Simulation summary

the Br-transfer step from adsorbed MoO2Br to the Mo(321) surface, MoO2Br* → MoO2* + Br* was studied in rev-vdW-DF2, where its Mo-Br bond length in the transition state (breaking bond) equals 3.00 angstrom, its abs(ν_imag) at the TS, rigid slab equals 38 1/cm, its transition-state net Bader charge of the adsorbate equals -2.03 e and its change in forward activation energy on including zero-point energy equals -0.01 eV.